According to DD-r2SCAN, S on O's site in alpha-quartz GeO2 (space group P3121) (net spin 1 μB at charge +1 and 0 μB at charge 0) (remark: the same atoms are lower as another defect; such values missed their lab check) has an emission linewidth at 0 K for electron capture by the +1 charge state of 0.53 eV and a PL band width W(0 K) for hole capture by the 0 state of 0.52 eV.
At the r2SCAN on r2SCAN+rVV10 geometries level, a surface Mo atom (bonded to H and 10 Mo; level with the adsorbate-free surface's top heavy atom; one of 2 alike) beside reacted SiH3 (split into SiH (on Mo) and 2 × H (on Mo)) on pristine molybdenum (110) substrate (surface coverage 0.89 nm⁻²) (remark: other products may be lower) shows a ground-state partial charge on Mo from Bader analysis of 0.11 e, a QTAIM charge of Mo in the presence of the core hole, including the hole's charge of -0.33 e and an initial-state Mo 3d5/2 CLS range over like atoms (max − min) of 0.05 eV.
According to r2SCAN on HSE06 geometries, the nitrogen–nitrogen complex (N_O–N_O) in rutile stannic oxide (charge +2, spin 1, about C1 symmetry, nucleus: Sn with 6 O at 2.04 to 2.07 Å, 4.58 Å from the atom with the most spin) has a ∫(ρ↑ − ρ↓) dV over the atom's Voronoi cell of 0.000 electrons.
At the RPBE-D3//r2SCAN+rVV10 level, SiH2Cl2 on a graphite(0001) slab (associative (non-dissociative) adsorption at 0.77 nm⁻²) (remark: not checked against measurements) shows an adsorption energy E_ads (negative = exothermic) of -0.34 eV.
At the PBE0-D3(BJ)//ωB97X-D3(BJ) level, the gas-phase dissociative ionization e⁻ + Cr(CO)4(NH3) → Cr(CO)3(NH3) + CO⁺ + 2 e⁻ (remark: not checked against measurements) shows a thermodynamic threshold energy at 0 K of 15.61 eV.
At the PBEsol on HSE06 geometries level, a Ga vacancy with added 3 H (charge 0; 3.0 Å into the amorphous InGaZnO4 from the interface; nearest its centre are H at 1.3 Å, O at 1.7 Å and Ga at 1.8 Å) in a stack of amorphous SiO2 on amorphous InGaZnO4 (remark: atoms' shifts narrowly missed their lab check; one small model of the interface; includes a wider rearrangement of the stack; an unsure alignment; atoms move off their sites) shows an initial-state contribution to the defect-induced O 1s binding-energy shift of an atom 3.7 Å from the defect's center of 0.03 eV, an initial-state contribution to the defect-induced In 3d binding-energy shift of an atom 3.8 Å from the defect's center of -0.27 eV, an initial-state contribution to the defect-induced Ga 2p binding-energy shift of an atom 3.8 Å from the defect's center of -0.24 eV, an initial-state contribution to the defect-induced O 1s binding-energy shift of an atom 4.2 Å from the defect's center of -0.57 eV, an initial-state contribution to the defect-induced In 3d binding-energy shift of an atom 4.5 Å from the defect's center of 0.15 eV and an initial-state contribution to the defect-induced O 1s binding-energy shift of an atom 4.5 Å from the defect's center of -0.16 eV.
At the r2SCAN ΔSCF on r2SCAN+rVV10 geometries level, a C atom (in C6H14N; bonded to 3 H and C; one of 4 alike) of the adsorbed product of the step SiH3(NiPr2) → SiH3* + NiPr2* on pristine p(2×2)-reconstructed Ge(100) with buckled dimers (surface coverage 0.78 nm⁻²) (remark: not checked against measurements; the product may have lower forms) shows a C 1s CLS vs. the C site with 3 H and one C as bonded neighbors in gas-phase SiH3(NiPr2) of -1.08 eV, an initial-state C 1s binding energy shift with respect to C bound to 3 H and another C in gaseous SiH3(NiPr2) of 0.50 eV and a C 1s final-state shift vs. C with 3 H and one C as nearest neighbors in SiH3(NiPr2) vapor of -1.58 eV.
At the HSE06-D3(BJ) on r2SCAN+rVV10 geometries level, one CH4 molecule on free-standing monolayer h-BN with a triangular 16-atom hole (ten B and six N) whose 12 rim atoms are replaced by O (at the physisorption energy minimum on the upper face of the relaxed, face-asymmetric defect) shows a calculated occupied–unoccupied gap at the Brillouin-zone centre (112-atom periodic sheet) of 6.04 eV.
According to PBEsol ΔSCF on r2SCAN+rVV10 geometries, a surface Zn atom (bonded to 3 O, and to N of the adsorbate; level with the adsorbate-free surface's top heavy atom; one of 2 alike) beside the adsorbed product of the step ZrCp(NMe2)3 → Zr(C5H5)(NMe2)2* + NMe2* on bare wurtzite ZnO(10-10) (coverage 0.75 per nm²) (remark: its lab check passed, but had no case like this; its calibration, in a metal, may not carry over; the product may have lower forms) has a BE(Zn 2p3/2) relative to E_vac of the surface prior to adsorption (single-line experimental calibration) of 1026.62 eV.
According to PBEsol, Σ3 (111)[1-10] symmetric tilt grain boundary of CsCl-structured NiAl with substitutional Ag on Al sites (1.76 solute atoms/nm²) (remark: not checked against measurements) has an energy of segregation from the same kind of site in bulk NiAl to the most stable site (negative if bound) of -0.33 eV.
According to PBEsol on HSE06 geometries, the hafnium–calcium complex (Hf_Al–Ca_Al) in alpha-aluminium oxide (charge +2, spin 1, about C1 symmetry, nucleus: Ca with 6 O at 2.06 to 2.38 Å, part of the defect, 4.13 Å from the atom with the most spin) (remark: the isotropic part lacks core polarization) has an isotropic hyperfine coupling constant a_iso of ⁴³Ca of -7.70 MHz and an anisotropic ⁴³Ca hyperfine constant b (A∥ = a + 2b) of -1.66 MHz.
At the r²SCAN level, Mo-doped ZnO (P63mc, 6.25% of Zn sites substituted, 2.6×10²¹ cm⁻³) (periodic neutral dopants, r2SCAN lattice of the undoped material, dopant site symmetry m, SOC not included) (remark: the same calculation in HSE06 missed its lab check; another form is close in energy, and other methods may prefer it) shows a calculated band-gap change ΔEg for jellium electron doping of the pure host to the same carrier concentration of -0.057 eV, an absorption-edge upshift ΔE (undoped host + jellium, same electron concentration n) of 1.958 eV, an optical effective mass for the same electron doping modelled by a uniform neutralising background instead of dopants of 0.583 m_0 and an unscreened plasma energy Ep of the undoped host with an equal conduction-electron density on a uniform positive background of 2.50 eV.
At the r²SCAN level, As on In's site in zinc-blende InP (space group F-43m) (net spin 1 μB at charge +1 and 0 μB at charge 0) (remark: such values missed their lab check) shows an emission linewidth at 0 K for electron capture by the +1 charge state of 0.15 eV and a PL band width W(0 K) for hole capture by the 0 state of 0.15 eV.
According to PBEsol ΔSCF on r2SCAN+rVV10 geometries, an F atom (in CF; bonded to C) of reacted CF2 (split into CHFO (with OH from the slab, with no bond to the surface) and F (on Mg)) on hydroxylated (111) surface of MgO with a bridging OH coverage of 13.1 nm⁻² (surface coverage 1.09 nm⁻²) (remark: its lab check passed, but had no case like this; other products may be lower; less sure, as electrons probably drifted into a level that the hole pulls down) has a BE(F 1s) relative to E_vac of the surface prior to adsorption (single-line experimental calibration) of 691.02 eV.
At the PBEsol level, the band of the symmetric W-N stretch of N bonded to two C and two W (mixed with the torsion of CH3 bonded to N; one mode per cell) at the reacting site after the step SiMe3(NMe2) → SiMe3* + NMe2* on O-covered W(110) (2×1, 0.5 ML, threefold hollows) (slab model with a cell area of 1.1 nm²) (remark: such values missed their lab check in r2SCAN+rVV10; the product may have lower forms) shows a harmonic frequency ω of 321 cm^-1.
According to PBEsol on HSE06 geometries, the zinc–arsenic complex (Zn_Ga–As_N) in wurtzite gallium(III) nitride (charge 0, spin 1/2, about Cs symmetry, nucleus: N with 3 Ga at 1.92 to 1.93 Å and 1 Zn at 1.96 Å, 3.27 Å from the atom with the most spin) has a ¹⁴N Fermi contact hyperfine constant of 4.85 MHz, an axial part b of the ¹⁴N hyperfine interaction (A∥ = a_iso + 2b) of 3.51 MHz, an e²Qq/h (¹⁴N) of -0.67 MHz and a ∫(ρ↑ − ρ↓) dV over the atom's Voronoi cell of 0.068 electrons.